DFT results

Calculations on LaIrZn in No. 62 with DFT-r2SCAN yield a ρλ figure of merit along the worst transport axis of 37.3 ×10⁻¹⁶ Ω m².